Calculated properties

Task: estimate the r2SCAN, Reuss's bound at 300 K result for monoclinic CaPt3O6 (space group C2/m).
Answer: BR (300 K, r2SCAN) 85.2 GPa

Task: estimate the r2SCAN, Reuss's bound at 300 K result for orthorhombic LuYCo4 (space group Immm).
Answer: BR (300 K, r2SCAN) 103.7 GPa

Q: What does r2SCAN, Reuss's bound at 300 K give for hexagonal CuBe3AlO5 (space group P63mc)?
A: The BR (300 K, r2SCAN) is 199.0 GPa.

Q: What does r2SCAN, Reuss's bound at 300 K give for monoclinic MnGeO4 (space group P2/c)?
A: The BR (300 K, r2SCAN) is 238.1 GPa.

Q: What does r2SCAN, Reuss's bound at 300 K give for cubic Ba4Mo6O19 (space group I23)?
A: The BR (300 K, r2SCAN) is 112.1 GPa.

Task: estimate the r2SCAN, Reuss's bound at 300 K result for ZrSn3O8 (space group Immm).
Answer: BR (300 K, r2SCAN) 198.3 GPa

Q: What does r2SCAN, Reuss's bound at 300 K give for cubic ordered BaHf0.5Zr0.5O3 (space group Fm-3m)?
A: The BR (300 K, r2SCAN) is 162.3 GPa.

Task: estimate the r2SCAN, Reuss's bound at 300 K result for cubic Ca2Al3O6 (space group I-43m).
Answer: BR (300 K, r2SCAN) 50.9 GPa